{"formula": "amorphous SiO2 with 4.1 OH per nm²", "case": "etch step (*O)2Si(OH)2 + HF(g) + HF(g) → (*O)SiF(OH)2 + *OH + HF(g) (HF breaking the Si-O back bond, with a second HF as the proton's relay), at a site where one Si atom starts bonded to O at 1.60, O at 1.63, O at 1.64, O at 1.64 Å, 1.45 nm² cell", "xc": "ωB97M-V//r2SCAN+rVV10", "remark": "not checked against measurements; a better way to the gas may need less; one patch of a glass that a learned potential made; one site of one small amorphous model; the surface is metastable, as it has a lower form", "energy change on desorption of the gaseous product [eV]": 0.27}